Simulation summary

[rMS-RPBEl] Sc5Si3 in No. 193, Bi substitutional on Si, 1 in 12 (remark: doubtful: it includes the strain energy of another functional's geometry): substitution energy = 0.4 eV
[r2SCAN+rVV10] rhombohedral Sb in R-3m, Au substituting for Sb, 1 in 32: substitution energy = 0.6 eV
[HSE06] Heusler VRu2Ga, Fe substitutional on Ru, 1 in 16: substitution energy = 1.9 eV
[MACE-MPA-0 (machine-learned potential)] SrMg11Pt in No. 12, La substitutional on Sr, 1 in 4: substitution energy = -0.4 eV
[r2SCAN] Pd2Si in P31m, Sc substituting for Pd (4-fold site), 1 in 18: substitution energy = 0.7 eV
[LDA] ScInN2 in No. 26, Ti substitutional on Sc, 1 in 8 (remark: doubtful: it includes the strain energy of another functional's geometry): substitution energy = 1.0 eV
[PBEsol] Mn5Si3-type Y5Si3, Cd substitutional on Si, 1 in 18: substitution energy = 1.8 eV
[r2SCAN+D3(BJ)] Mg3Nb6O11 in No. 164, Zr substitutional on Nb, 1 in 12: substitution energy = -0.7 eV
[MACE-MPA-0 (machine-learned potential)] Hf2O in No. 58, Cl substitutional on O, 1 in 8: substitution energy = 4.9 eV
[HSE06] V3Ru5 in No. 55, Mo substitutional on vanadium (8-fold site), 1 in 12 (remark: doubtful: it includes the strain energy of another functional's geometry): substitution energy = 1.5 eV
[HSE06] Li3NbO4 in I-43m, Mn substituting for Li, 1 in 12 (remark: doubtful: it includes the strain energy of another functional's geometry): substitution energy = 2.4 eV
[vdW-DF2] Te2Se in No. 160, Sb substitutional on Se, 1 in 16 (remark: doubtful: it includes the strain energy of another functional's geometry): substitution energy = 0.7 eV
[r2SCAN] BaWO4 in No. 15, Ge substitutional on O, 1 in 16: substitution energy = 7.5 eV
[TM] MgLaPt4Al2 in No. 166, Ga substitutional on Al, 1 in 8 (remark: doubtful: it includes the strain energy of another functional's geometry): substitution energy = 0.4 eV
[SevenNet-l3i5 (machine-learned potential)] WSi4C5 in P3m1, B substituting for Si (site 2 of 4), 1 in 16: substitution energy = 1.4 eV
[PBEsol] GeO2 in I-4, N substituting for O (site 2 of 2), 1 in 24: substitution energy = 4.7 eV
[PBEsol] Y4In2O in No. 11, P substitutional on O, 1 in 4: substitution energy = 4.3 eV
[r2SCAN+D4] AgC4N3 in Ima2, Hg substituting for Ag, 1 in 4: substitution energy = 1.3 eV
[HSE06] Hf2InTe4 in No. 10, Nb substitutional on Hf (site 1 of 2), 1 in 8 (remark: doubtful: it includes the strain energy of another functional's geometry): substitution energy = 1.3 eV
[PET-OMat-S (machine-learned potential)] Sc4Sb3Te in Cmmm, Y substituting for Sc (next to 5 Sb and 1 Te), 1 in 16: substitution energy = -0.4 eV
[PET-OMat-S (machine-learned potential)] beta-MoGe2 in No. 139, Cd substitutional on Ge, 1 in 18: substitution energy = 1.6 eV
[MACE-MPA-0 (machine-learned potential)] La2RhSi3 in No. 191, Ge substitutional on Si, 1 in 12: substitution energy = 0.1 eV
[PBEsol] Rb2CuAuCl2Br4 in No. 139, Se substitutional on Br, 1 in 12: substitution energy = 1.9 eV
[BEEF-vdW] Nb3GaC2 in No. 194, Si substitutional on Ga, 1 in 8 (remark: doubtful: it includes the strain energy of another functional's geometry): substitution energy = 0.2 eV
[HSE06] CoPd3Si4 in No. 6, Au substitutional on Co, 1 in 4 (remark: doubtful: it includes the strain energy of another functional's geometry): substitution energy = 1.2 eV
[rVV10] CuSiO3 in No. 51, Pt substitutional on Cu, 1 in 6 (remark: not the ground state): substitution energy = 1.4 eV
[HSE06] GeSi5 in No. 6, As substitutional on Ge, 1 in 8 (remark: doubtful): substitution energy = 0.6 eV
[r2SCAN] Zr3IrN in No. 63, Sn substitutional on Zr (15-fold site), 1 in 18: substitution energy = 1.8 eV
[HSE06] rock-salt ZrC, F substitutional on C, 1 in 16: substitution energy = -3.7 eV
[OFR2] Cu11Ga3 in No. 6, Si substitutional on Ga (site 1 of 2), 1 in 6 (remark: doubtful: it includes the strain energy of another functional's geometry): substitution energy = 0.2 eV
[vdW-DF3-opt2] Hg7ZnTe8 in No. 6, P substitutional on Te (site 4 of 8), 1 in 16 (remark: doubtful: it includes the strain energy of another functional's geometry): substitution energy = 0.8 eV
[r2SCAN+SOC] MgCd2ZnTe4 in No. 1, In substitutional on Mg, 1 in 4 (remark: doubtful: it includes the strain energy of another functional's geometry): substitution energy = 2.1 eV